## TiGeSi in Cmmm
r²SCAN+SOC results
atomic volume: 15.1 Å³ per atom

## YNbO4 in C2/m
HSE12 results
theoretical energy gap: 5.35 eV
experiment: YNbO4 (C2/c): optical gap 4.3 eV (luminescence excitation spectrum)

## YLa2Al2 in Cmmm
PET-MAD-S 1.6 (machine-learned potential) results
remark: doubtful: it relaxed to a cell whose proportions differ from the given one's by over 8%
enthalpy of formation: -0.32 eV/atom

## Ca3Ag2Al in Cmmm
DFT-PBEsol results
K_0: 42 GPa

## RbAgF2 in R-3m
DFT-HSE06 results
enthalpy of formation: -1.92 eV/atom

## YScCu2Si2 in Imm2
r²SCAN+D3(BJ) results
enthalpy of formation: -0.69 eV/atom

## Zr2AuZn in Cmmm
DFT-r2SCAN results
atomic volume: 19.0 Å³ per atom

## La6AsP2Sb3 in C2/m
PET-MAD-S 1.6 (machine-learned potential) results
transverse sound velocity v_t of the polycrystalline aggregate: 2.517 km/s
θ_D from elastic constants: 262.9 K